1. Ta4N5 in I4/m, V_Ta–O complex, O coordinated by 3 Ta and 1 N, host N displaced from the lattice sites: r2SCAN meta-GGA shortest oxygen-tantalum distance 2.03 angstrom, shortest oxygen-nitrogen distance 2.56 angstrom, distance from O to the nearest ideal N lattice site (vacant) 0.31 angstrom, distance from O to the nearest Ta vacancy 2.4 angstrom